Calculated properties

We ran r2SCAN on Ti8CN3 (C2/m, #12) and found that its nearest neighbours (Ti–N) is 2.09 Å and its nearest neighbours (Ti–C) is 2.10 Å.
When Ag4Sc3Si4 (Immm, #71) is calculated with r2SCAN, the nearest neighbours (Si–Si) is 2.28 Å, the nearest neighbours (Ag–Si) is 2.39 Å and the nearest neighbours (Sc–Si) is 2.94 Å.